First-principles data

With HSE06, we obtain for NaO2 (Pnnm) a calculated minimum direct energy gap of 2.66 eV.
Calculations on SnVSbO6 (P42nm) with HSE06 yield a calculated minimum direct energy gap of 2.50 eV and a calculated band gap including spin-orbit coupling of 2.50 eV.
Calculations on UNb2O6 (C2/m) with HSE06 yield a calculated minimum direct energy gap of 1.86 eV.
With r2SCAN+rVV10, we obtain for Na3AlBr6 (Cmc21) a calculated minimum direct energy gap of 3.76 eV.
Calculations on Sr2Ag2F7 (C2/m) with r²SCAN yield a calculated minimum direct energy gap of 0.78 eV.
With r²SCAN, we obtain for TlSnSbO6 (P42nm) a calculated minimum direct energy gap of 0.70 eV and a calculated band gap including spin-orbit coupling of 0.72 eV.
With HSE06, we obtain for Tl3Sr2US6 (C2/m) a calculated minimum direct energy gap of 2.46 eV.
With GW (G₀W₀@r2SCAN), we obtain for elpasolite Cs2KScCl6 (Fm-3m) a calculated minimum direct energy gap of 7.71 eV, a renormalisation factor Z at the valence-band maximum of 0.79, a CBM quasiparticle weight Z of 0.77, a calculated band gap including spin-orbit coupling of 7.68 eV and a calculated lowest direct bandgap including spin-orbit interaction of 7.68 eV.
With HSE06, we obtain for BaZn2(AsO4)2 (R-3) a calculated minimum direct energy gap of 4.79 eV and a calculated band gap including spin-orbit coupling of 4.79 eV.
Calculations on Ba2MgH6 (P-3m1) with GW (G₀W₀@r2SCAN) yield a calculated minimum direct energy gap of 5.04 eV, a renormalisation factor Z at the valence-band maximum of 0.78, a CBM quasiparticle weight Z of 0.82, a calculated band gap including spin-orbit coupling of 4.91 eV and a calculated lowest direct bandgap including spin-orbit interaction of 5.01 eV.
Calculations on Al2BiSb (I-42d) with GW (G₀W₀@r2SCAN) yield a calculated minimum direct energy gap of 1.45 eV, a renormalisation factor Z at the valence-band maximum of 0.77, a CBM quasiparticle weight Z of 0.78, a calculated band gap including spin-orbit coupling of 1.06 eV and a calculated lowest direct bandgap including spin-orbit interaction of 1.06 eV.
With HSE06, we obtain for SrAg2SiSe2S2 (C2) a calculated minimum direct energy gap of 1.78 eV and a calculated band gap including spin-orbit coupling of 1.32 eV.
With HSE06, we obtain for dodecacalcium hepta-aluminate (Ca12Al14O33) (I-4) a calculated minimum direct energy gap of 3.17 eV and a calculated band gap including spin-orbit coupling of 3.16 eV. Experimentally, Ca12Al14O33 (C12A7, I-43d) has a band gap of 7.0 eV. Experimentally, Ca12Al14O33 (I-43d) has a band gap of 7.0 eV (stoichiometric insulating C12A7, approximate).
With r2SCAN+rVV10, we obtain for CaHI2 (C2/m) a calculated minimum direct energy gap of 4.34 eV and a calculated band gap including spin-orbit coupling of 3.97 eV.
With HSE06, we obtain for LiTlPdO4 (Imma) a calculated minimum direct energy gap of 2.85 eV, a calculated band gap including spin-orbit coupling of 2.40 eV and a calculated lowest direct bandgap including spin-orbit interaction of 2.84 eV.
Calculations on BaMg2Ti2O7 (Imm2) with HSE06 yield a calculated minimum direct energy gap of 4.54 eV and a calculated band gap including spin-orbit coupling of 3.84 eV.
With HSE06, we obtain for Li2PuAsN (I4/mcm) a calculated minimum direct energy gap of 0.77 eV.
With HSE06, we obtain for In2(BF4)F (Cm) a calculated minimum direct energy gap of 1.50 eV and a calculated band gap including spin-orbit coupling of 1.52 eV.
With HSE06, we obtain for Fr3(B12H12)Br (R-3m) a calculated minimum direct energy gap of 5.66 eV, a calculated band gap including spin-orbit coupling of 5.51 eV and a calculated lowest direct bandgap including spin-orbit interaction of 5.51 eV.
With HSE06, we obtain for C10H14B2Cl4N2O4Pt (P-1) a calculated minimum direct energy gap of 3.57 eV, a calculated band gap including spin-orbit coupling of 3.27 eV and a calculated lowest direct bandgap including spin-orbit interaction of 3.27 eV.
With GW (G₀W₀@r2SCAN), we obtain for barium magnesium carbonate (BaMg(CO3)2) (R-3m) a calculated minimum direct energy gap of 7.75 eV, a renormalisation factor Z at the valence-band maximum of 0.80, a CBM quasiparticle weight Z of 0.86, a calculated band gap including spin-orbit coupling of 7.65 eV and a calculated lowest direct bandgap including spin-orbit interaction of 7.76 eV.
With HSE06, we obtain for Fe4O5F3 (P1) a calculated minimum direct energy gap of 1.81 eV.
Calculations on TiTcRhGe (F-43m) with HSE06 yield a calculated minimum direct energy gap of 0.68 eV, a calculated band gap including spin-orbit coupling of 0.60 eV and a calculated lowest direct bandgap including spin-orbit interaction of 0.66 eV.
With r2SCAN+rVV10, we obtain for BaSrTe4 (P4/nbm) a calculated minimum direct energy gap of 1.36 eV and a calculated band gap including spin-orbit coupling of 0.58 eV.